At the DFT-PBEsol level, Sc3GaN4 [Cm] shows a mean distance from Ga to its 4 nearest neighbours of 2.049 Å and a mean distance from Sc to its 4 nearest neighbours of 2.126 Å.